orthorhombic ordered Ta2.5Nb1.5Pt [Amm2] was studied in DFT (LDA) (remark: doubtful: it includes the strain energy of another functional's geometry), where its mixing energy relative to Ta4Pt and Nb4Pt in the Fmmm structure equals 0.617 meV/atom.